First-principles data

With DFT-HSE06, we obtain for BiZnVO5 (space group P21/c) a formation energy per atom of -1.85 eV per atom.

With r²SCAN+rVV10, we obtain for the (10-14) face of Ni3Mg2Si Laves phase (nonmagnetic calculation) a specific surface energy of 2.18 J/m^2.